Compound, Space group, Case, Method, Remark, Spin-up minus spin-down electron count in the atom's Voronoi cell [electrons], l = 1 component of the spin population in the atom's PAW sphere [electrons], d-projected spin magnetization within the atom's PAW sphere [electrons]
4H-CSi, P6₃mc, "O–H complex (Oᵢ–Hᵢ), 4H polytype, charge 0, spin 1/2, about C1 symmetry, nucleus: Si with 4 C at 1.87 to 1.90 Å, 2.75 Å from the atom with the most spin", HSE06, this charge is never the stable one, 0.061, 0.005, 0.013